We ran PBEsol at r²SCAN's lattice on B on C's site in 4H-SiC (space group P63mc) (4H polytype, charge +1, C3v symmetry) (remark: may depend on the cell's size and k-points) and found that its mean distance from B to 4 Si neighbours (for the defect's B) is 1.957 Å.